Calculated properties

According to PBEsol ΔSCF on r2SCAN+rVV10 geometries, a surface Cu atom (bonded to 9 Cu, and to 2 Ge of the adsorbate; 0.2 Å above the adsorbate-free surface's top heavy atom) beside intact adsorbed Ge2H6 on pristine Cu(111) (coverage 1.14 per nm²) (remark: its lab check passed, but had no case like this; partly dissociated, with a bond stretched by over 18%; at best metastable, as a reacted form is lower) has a Cu 2p3/2 core-electron binding energy (CEBE) from EF on a scale anchored to one measured line of 933.18 eV and a copper 2p3/2 core-electron binding energy shift (ΔCEBE) from the same level in the substrate of 0.37 eV.